{"formula": "Sb4SSe5", "case": "neutral Se vacancy defect (Vac(Se)) (site 1 of 3) in a sheet, cell size N_atoms = 20", "xc": "hybrid DFT (HSE06)", "calculated occupied-unoccupied gap [eV]": 0.072, "total magnetic moment per cell [μB]": 0.000, "largest local magnetic moment (spin contribution) [μB]": 0.000}
{"formula": "(11-20) hexagonal TaNbC2 surface", "sg": "P-6m2, No. 187", "case": "film 9.2 angstroms in thickness", "xc": "DFT (PBE)", "DOS near E_F (about ±0.2 eV) [states/eV per atom]": 0.560}
{"formula": "monoclinic ZrHf3O8", "sg": "C2/m, No. 12", "xc": "DFT (PBE)", "density ρ [g/cm³]": 8.167, "nearest-neighbor distance averaged over all atoms [angstrom]": 2.096, "lattice parameter a [angstrom]": 9.738, "b [angstrom]": 6.470, "length of lattice vector c [angstrom]": 4.871, "conventional unit-cell parameter β [°]": 90.06}
{"formula": "LaTiGe2", "sg": "Cmcm", "case": "(001) surface, 8.3 Å film", "xc": "DFT (r2SCAN)", "remark": "doubtful: it includes the strain energy of another functional's geometry", "surface energy σ [J/m²]": 1.38}